{"compound": "LaPtCu4", "space_group": "F-43m", "method": "DFT (r2SCAN)", "ΔH_f [eV/atom]": -0.32}
{"compound": "MgCoAlO4", "space_group": "P4122", "system": "(110) surface, no spin", "method": "DFT (r2SCAN)", "VBM depth below vacuum [eV]": 5.19}